Within r2SCAN+rVV10, Fm-3m Ag(111) on R3c BiAlO3(11-20) is found to have a minimum atom–atom distance between film and substrate of 2.18 Å. P63/mmc Cr2AlC(0001) on P63mc CdS(0001)A was studied in r2SCAN+rVV10, where its minimum atom–atom distance between film and substrate equals 2.25 Å and its interfacial dipole equals 0.459 eV.